Computed values

crystal  symmetry  case  method  remark  result
P<sub>2</sub>S<sub>6</sub>Zr  P4<sub>2</sub>/m, No. 84  N-on-S substitution, on the crystallographic 8k site with (x, y, z) = (0.21, 0.31, 0.18)  r2SCAN with HSE06 band edges  further charges may be stable  E(+/-) - E<sub>VBM</sub> 0.71 eV; E<sub>CBM</sub> - E(+/-) 1.80 eV
β-lead monoxide  Pbcm, No. 57  O self-interstitial  HSE06 hybrid DFT  -  E(2+/0) - E<sub>VBM</sub> 0.69 eV; E<sub>CBM</sub> - E(2+/0) 2.26 eV; E(0/2-) - E<sub>VBM</sub> 1.88 eV; E<sub>CBM</sub> - E(0/2-) 1.07 eV
F<sub>6</sub>Rb<sub>2</sub>Th  P-62m, No. 189  F self-interstitial  DD-RSH-CAM  -  E(+/0) - E<sub>VBM</sub> 2.49 eV; E<sub>CBM</sub> - E(+/0) 10.17 eV; E(0/-) - E<sub>VBM</sub> 4.89 eV; E<sub>CBM</sub> - E(0/-) 7.78 eV
BaAgTeF  P4/nmm  Dy on Ag's site  DD-RSH-CAM  4f levels left out  E(2+/+) - E<sub>VBM</sub> 2.03 eV; E<sub>CBM</sub> - E(2+/+) 1.07 eV; E(+/0) - E<sub>VBM</sub> 2.29 eV; E<sub>CBM</sub> - E(+/0) 0.82 eV; E(0/-) - E<sub>VBM</sub> 2.60 eV; E<sub>CBM</sub> - E(0/-) 0.51 eV
calcium pyroselenite  Pbca, No. 61  Ca self-interstitial  r2SCAN with HSE06 band edges  further charges may be stable  E(2+/+) - E<sub>VBM</sub> 2.14 eV; E<sub>CBM</sub> - E(2+/+) 2.76 eV; E(+/0) - E<sub>VBM</sub> 2.58 eV; E<sub>CBM</sub> - E(+/0) 2.32 eV
Cd<sub>2</sub>MgTe<sub>3</sub>  Cc, No. 9  Mg monovacancy  r2SCAN+rVV10 with HSE06 band edges  further charges may be stable  E(2+/0) - E<sub>VBM</sub> 0.26 eV; E<sub>CBM</sub> - E(2+/0) 1.88 eV; E(-/2-) - E<sub>VBM</sub> 0.99 eV; E<sub>CBM</sub> - E(-/2-) 1.15 eV
defect chalcopyrite ZnGa2Te4  I-4  Cr on Zn's site  r2SCAN+rVV10 with HSE06 band edges  further charges may be stable  E(+/0) - E<sub>VBM</sub> 0.34 eV; E<sub>CBM</sub> - E(+/0) 1.47 eV; E(0/-) - E<sub>VBM</sub> 0.98 eV; E<sub>CBM</sub> - E(0/-) 0.83 eV
MoS<sub>4</sub>W  P-6m2, No. 187  S antisite on the Mo site  r2SCAN+rVV10 with HSE06 band edges  further charges may be stable  E(0/-) - E<sub>VBM</sub> 0.74 eV; E<sub>CBM</sub> - E(0/-) 0.63 eV